Computed values

Compound & Symmetry & Method & Result \\
\hline
WTiO4 & I41md & PET-OMAD-S (machine-learned potential) & shear modulus (Hill average) 105.3 GPa; Young's modulus (Hill average) 275.4 GPa; elastic constant C11 516.1 GPa; elastic constant C12 43.56 GPa; elastic constant C13 174.2 GPa; elastic constant C33 331.6 GPa \\
CaCo2Si2N & I4/mmm & PET-OMat-S (machine-learned potential) & shear modulus (Hill average) 65.89 GPa; Young's modulus (Hill average) 171.4 GPa; elastic constant C11 190.0 GPa; elastic constant C12 99.80 GPa; elastic constant C13 105.9 GPa; elastic constant C33 322.3 GPa \\
Co2Pt3 & Fmmm & PET-OMat-S (machine-learned potential) & shear modulus (Hill average) 90.91 GPa; Young's modulus (Hill average) 233.6 GPa; Poisson's ratio (Hill average) 0.285; longitudinal speed of sound in a polycrystal 4.239 km/s; transverse speed of sound in a polycrystal 2.326 km/s; elastic Debye temperature 321.1 K \\
AgCuCdSiTe4 & I-4 & MACE-MPA-0 (machine-learned potential) & shear modulus (Hill average) 14.93 GPa; Young's modulus (Hill average) 39.99 GPa; elastic constant C11 55.44 GPa; elastic constant C12 36.95 GPa; elastic constant C13 34.36 GPa; elastic constant C33 51.91 GPa \\
Zn2CaCs2SeS3 & #8 & HSE06 hybrid DFT & shear modulus (Hill average) 16.76 GPa; Young's modulus (Hill average) 42.14 GPa; energy of mixing from Cs2CaZn2S4 and Cs2CaZn2Se4 in the C2/m structure 0.232 meV/atom; Poisson's ratio (Hill average) 0.257; longitudinal speed of sound in a polycrystal 3.557 km/s; transverse speed of sound in a polycrystal 2.035 km/s \\
Pd3K2Te4 & #69 & DFT (PBEsol) & shear modulus (Hill average) 7.15 GPa; Young's modulus (Hill average) 19.05 GPa; Poisson's ratio (Hill average) 0.333; longitudinal speed of sound in a polycrystal 2.219 km/s; transverse speed of sound in a polycrystal 1.110 km/s; elastic Debye temperature 120.8 K \\
PtCoNi2Ge4 & Pm & PET-OMat-S (machine-learned potential) & shear modulus (Hill average) 51.05 GPa; Young's modulus (Hill average) 136.3 GPa; highest zone-centre vibration of the computed cell 283.5 cm⁻¹; energy of mixing from PtNi3Ge4 and PtCo3Ge4 in the Pm structure -7.697 meV/atom; Poisson's ratio (Hill average) 0.335; longitudinal speed of sound in a polycrystal 4.636 km/s \\
Au6Rb4Cs2SbAs3 & #6 & PET-MAD-S 1.6 (machine-learned potential) & shear modulus (Hill average) 7.71 GPa; Young's modulus (Hill average) 20.56 GPa; highest zone-centre vibration of the computed cell 212.3 cm⁻¹; energy of mixing from CsRb2Au3Sb2 and CsRb2Au3As2 in the R-3m structure 0.503 meV/atom; Poisson's ratio (Hill average) 0.334; longitudinal speed of sound in a polycrystal 2.116 km/s \\
SnHgCu2SeS3 & #8 & MACE-MPA-0 (machine-learned potential) & shear modulus (Hill average) 19.36 GPa; Young's modulus (Hill average) 52.08 GPa; highest zone-centre vibration of the computed cell 300.3 cm⁻¹; energy of mixing from Cu2HgSnSe4 and Cu2HgSnS4 in the I-42m structure 0.551 meV/atom; Poisson's ratio (Hill average) 0.345; longitudinal speed of sound in a polycrystal 3.805 km/s \\
In3P2As & #31 & MACE-MPA-0 (machine-learned potential) & shear modulus (Hill average) 25.95 GPa; Young's modulus (Hill average) 68.50 GPa; Poisson's ratio (Hill average) 0.320; Vickers hardness (empirical estimate) 3.918 GPa; longitudinal speed of sound in a polycrystal 4.507 km/s; transverse speed of sound in a polycrystal 2.319 km/s \\
Zn2AgCu3Si2Te8 & #5 & SevenNet-l3i5 (machine-learned potential) & shear modulus (Hill average) 18.75 GPa; Young's modulus (Hill average) 49.41 GPa; highest zone-centre vibration of the computed cell 324.1 cm⁻¹; energy of mixing from Cu2ZnSiTe4 and Ag2ZnSiTe4 in the I-42m structure 4.798 meV/atom; Poisson's ratio (Hill average) 0.317; longitudinal speed of sound in a polycrystal 3.542 km/s \\
Au3LiNa2C6 & #155 & PET-OMAD-S (machine-learned potential) & shear modulus (Hill average) 18.83 GPa; Young's modulus (Hill average) 48.36 GPa; highest zone-centre vibration of the computed cell 1975 cm⁻¹; energy of mixing from LiAuC2 and NaAuC2 in the P-6m2 structure 3.936 meV/atom; Poisson's ratio (Hill average) 0.284 \\